Simulation summary

cubic Mo (molybdenum) in Im-3m, random substitution of molybdenum by chromium, 25.0 per 100 lattice sites, begun with parallel moments by PBEsol (remark: from only two cells) -> minimum interatomic distance r_min for Cr-Cr pairs 2.49 Å, minimum Cr–Mo nearest-neighbor distance 2.53 Å, minimum interatomic distance r_min for Mo-Mo pairs 2.57 Å